Crystal & Symmetry & Theory & Remark & Mixing enthalpy with respect to Amm2 Pb$_3$HgSeTe$_3$ and Amm2 Sn$_3$HgSeTe$_3$ [meV per atom] \\
\hline
SnPb2HgSeTe3 & Pm & HSEsol & doubtful: it includes the strain energy of another functional's geometry & 3.292 \\